Calculated properties

According to HSE06 on r2SCAN geometries, an O atom (bonded to 2 In and 1 Ga; 2.09 Å from the defect) at interstitial H (charge -1; as a hydroxyl; nearest metals Zn at 2.7 Å, In at 2.7 Å, Ga at 3.0 Å, Ga at 3.1 Å and In at 3.2 Å) in low-density amorphous InGaZnO$_{4}$ (5.24 g/cm³) (remark: such values missed their lab check; a learned potential made the glass; metals trap two of the electrons, and in HSE06 such forms are almost never as stable as charge +1; includes a lasting rearrangement of the glass) has a C_Q (e²qQ/h) of ¹⁷O of 4.72 MHz.